Simulation summary

cubic Cu3In7 (Im-3m), (1 1 0) face by r2SCAN meta-GGA -> surface energy σ 0.57 J/m2
rhombohedral KYHf2N4 (R-3m), temperature: 300, mass of: K, mass: 85.5 by Boltzmann equation in PET-MAD, on a structure that the potential relaxed and DFT didn't, with K's mass set to 85.5 -> MLIP-BTE ⟨κ_l⟩ at 300 K with one element assigned a different mass 9.02 W/m·K, maximum directional κ_lat at T = 300 K from the phonon BTE with an ML potential and an artificial mass for one element 11.84 W/m·K, smallest principal value of the MLIP-based BTE lattice thermal conductivity tensor at 300 K with the mass of one element artificially altered 3.37 W/m·K, κ_lat anisotropy (max/min) at 300 K from the phonon BTE using an ML potential, with mass substitution on one element 3.51, directionally averaged lattice thermal conductivity of the isotopically pure crystal at 300 K from the Boltzmann transport equation using a machine-learned interatomic potential, with a modified mass for one element 9.19 W/m·K, average phonon linewidth-to-frequency ratio at 300 K from the Boltzmann transport equation using a machine-learned potential with the mass of one element altered 1.48 %
ScCoB2 (Pnma) by r2SCAN meta-GGA -> average volume per atom 10.0 A^3/atom
LiMgTiNbO6 (R3) by r²SCANh -> calculated electronic band gap 5.16 eV
triclinic Co3Mn7O11 (P1) by r²SCAN+U -> net spin moment 0.10 Bohr magnetons per atom
tetragonal Ga2SiPo (I-42d), start: r²SCAN, carriers: holes by G0W0 from r²SCAN -> G0W0 hole effective mass along the lightest direction 0.25 mₑ, G0W0 hole effective mass along the heaviest direction 0.29 mₑ, assured G0W0 hole DOS effective mass 0.25 mₑ, hole complexity factor (G0W0) 0.9, assured N_v*K* for holes from single-shot GW 0.9
CaGeO3 garnet by HSE06 hybrid DFT -> calculated electronic band gap 4.62 eV
monoclinic Hg2SiSe4 (Pc) by r²SCAN+rVV10 -> net spin moment 0.00 Bohr magnetons per atom
rhombohedral Ca2ScNbO6 (R3) by r2SCAN meta-GGA (remark: without LO-TO splitting) -> highest phonon wavenumber at q = 0 (without LO–TO splitting) 800 cm^-1
cubic Cr3Te5 (Pm-3m) by SCAN -> highest magnetic moment on any atom 4.01 μ_B, magnetization 0.69 T, modulus of the electron spin polarization P(E_F) 66 %, min(E_non-FM) − E_FM 23 meV per magnetic atom
AlSb(BO3)2 (R-3) by rev-vdW-DF2 -> density 4.41 g/cc, formation energy ΔE_cp relative to the most competing phases 38 meV per atom
cubic MnAl3N4 (P-43m), (1 1 1) face by r2SCAN meta-GGA -> surface energy σ 2.00 J/m2
ScAlO3 (R3m) by HSE06 hybrid DFT -> κ_ph at 300 K along the most thermally conductive direction, from the BTE at the HSE06 level 23.00 W/m·K
Th3P4-type Th3As4, (2 1 1) face by r2SCAN meta-GGA -> surface energy σ 1.17 J/m2
cubic Laves phase LaMg2 by DFT (PBEsol) -> shear modulus μ 19 GPa, elastic modulus (E) 49 GPa
monoclinic BiO2 (C2/c) by r²SCAN+rVV10 -> net spin moment 0.00 Bohr magnetons per atom
monoclinic ordered PbZr0.75Ti0.25O3 (Pm) by HSE06 hybrid DFT (remark: without LO-TO splitting) -> highest phonon wavenumber at q = 0 (without LO–TO splitting) 781 cm^-1
orthorhombic TaNb2Sn (Ama2) by r2SCAN meta-GGA -> formation energy -0.18 eV per atom
trigonal CsCu3O2 (P-3m1), temperature: 300, bands: hse06, carriers: holes, doping: 19 by strained cells' levels (r²SCAN, without spin-orbit coupling) -> deformation potential constant for holes 1.0 eV
cubic MgO (Fm-3m), temperature: 300 by Boltzmann equation in PET-OMat, on a structure that the potential relaxed and DFT didn't -> average lattice thermal conductivity at 300 K from the Boltzmann transport equation with a machine-learned potential 44.60 W/m·K, highest principal lattice thermal conductivity at 300 K from the Peierls–Boltzmann equation with a machine-learned force field 44.60 W/m·K, lowest directional lattice thermal conductivity at 300 K from the Boltzmann transport equation with a machine-learning interatomic potential 44.60 W/m·K, ratio of κ_L along the most conductive direction to that along the least conductive at 300 K (Boltzmann transport, ML interatomic potential) 1.00, isotopically pure mean κ_L at 300 K (MLIP, BTE) 49.27 W/m·K, mean relative phonon linewidth at 300 K (BTE, machine-learning potential) 0.94 % [expt.: thermal conductivity 37.7 W/(m K) (cubic, 311 K)]
tetragonal CaSnTe2 (P4/nmm) by r²SCAN+rVV10 -> average volume per atom 32.0 A^3/atom
tetragonal Tl2AlGe3SiBO12 (I-4) by r2SCAN meta-GGA -> average volume per atom 14.7 A^3/atom
orthorhombic HgI2 (Cmce) by HSE06+D3 -> formation energy -0.33 eV per atom [expt.: HgI2 (α, tetragonal, P42/nmc): formation enthalpy -105 kJ/mol]
tetragonal ScMnRh2 (P4/mmm) by r2SCAN meta-GGA (remark: the magnetic order is undecided) -> net spin moment 1.15 Bohr magnetons per atom